Calculated properties

At the PBEsol on HSE06 geometries level, a Zr_{Hf} center in ferroelectric orthorhombic hafnium dioxide (charge -1, spin 1/2, about C1 symmetry, nucleus: Hf with 7 O at 2.05 to 2.23 Å, 3.39 Å from the atom with the most spin) (remark: the electron may be partly the host's own) shows a site spin magnetisation (Voronoi-cell integration) of 0.045 electrons. At the hybrid DFT (HSE06) level, As on Si's site next to Sc on Si's site in 4H-SiC in P63mc (4H polytype, charge +1, spin 1/2, on the hexagonal site of Si and the quasi-cubic site of Si, about Cs symmetry, nucleus: Si with 4 C at 1.86 to 1.90 Å, 1.88 Å from the atom with the most spin) shows a site spin magnetisation (Voronoi-cell integration) of 0.005 electrons, a Ns↑ − Ns↓ in the atom's PAW sphere of -0.003 electrons, a l = 1 component of the spin population in the atom's PAW sphere of -0.008 electrons and an integrated d spin density inside the atomic PAW sphere of 0.011 electrons. At the hybrid DFT (HSE06) level, Ta on Hf's site next to Y on Zr's site in HfZrO4 in Pc (polar orthorhombic phase, Hf and Zr in alternate (001) planes, charge -1, spin 1/2, about C1 symmetry, nucleus: Zr with 7 O at 2.05 to 2.25 Å, 3.46 Å from the atom with the most spin) shows a site spin magnetisation (Voronoi-cell integration) of 0.009 electrons, a Ns↑ − Ns↓ in the atom's PAW sphere of 0.002 electrons and an integrated d spin density inside the atomic PAW sphere of 0.006 electrons. At the DD-PBE0 on HSE06 geometries level, the V_{Ge}-N_{Ge} associate in germanium-I (at the measured lattice, charge 0, spin 1/2, about Cs symmetry, nucleus: Ge with 4 Ge at 2.45 to 2.47 Å, 2.47 Å from the atom with the most spin, mean of 2 alike) (remark: probably depends on the cell's size; sensitive to the k-mesh) shows a site spin magnetisation (Voronoi-cell integration) of 0.042 electrons. According to hybrid DFT (HSE06), a Pd_{Zr} center in baddeleyite (zirconium oxide) (charge -1, spin 1/2, about C1 symmetry, nucleus: Pd with 6 O at 1.97 to 2.25 Å, part of the defect and with the most spin) has a site spin magnetisation (Voronoi-cell integration) of 0.665 electrons, a Ns↑ − Ns↓ in the atom's PAW sphere of 0.002 electrons, a l = 1 component of the spin population in the atom's PAW sphere of -0.001 electrons and an integrated d spin density inside the atomic PAW sphere of 0.656 electrons. According to DD-PBE0 on HSE06 geometries, Bi on Si's site next to Te on Si's site in diamond cubic Si in Fd-3m (charge 0, spin 1/2, about C3v symmetry, nucleus: Si with 4 Si at 2.36 Å, 4.48 Å from the atom with the most spin, mean of 3 alike, the lower in isotropic coupling's size of 2 such) (remark: probably depends on the cell's size) has a site spin magnetisation (Voronoi-cell integration) of 0.002 electrons.